Simulation summary

[DFT (r2SCAN)] Sr3Al2 intermetallic (Cmmm): Al-site Vzz = -1.46 ×10²¹ V/m², EFG asymmetry (Al) = 0.64, Al quadrupolar coupling magnitude = 5.18 MHz, position of the highest-frequency peak in the aluminum NQR spectrum = 1.45 MHz
[DFT (r2SCAN)] Sc4Ir2Zn (R-3m), 193Ir Mössbauer spectrum: iridium quadrupole splitting Δ = 0.86 mm/s, Ir-site Vzz = 5.59 ×10²¹ V/m², EFG asymmetry (Ir) = 0.00
[r2SCAN with HSE06 band edges] strontium rhodium tantalum oxide (Sr2RhTaO6) (I4/m), Ta-site W, at the chemical potential limit most favorable to the defect: formation energy ΔEf with the Fermi level at the center of the bandgap = 0.46 eV
[DFT (r2SCAN)] Nd2Ir2O7 (Fd-3m): Pugh's ratio B/G = 2.52